Calculated properties

## AgF4Sc (Cmmm, no. 65)
r²SCAN results
average Bader charge of Ag: 0.82 e
average Bader charge of Sc: 2.24 e
average Bader charge of F: -0.77 e

## Au3Ni2Pd6 (P-1, no. 2)
r²SCAN results
average Bader charge of Ni: 0.46 e
average Bader charge of Pd: -0.05 e
average Bader charge of Au: -0.21 e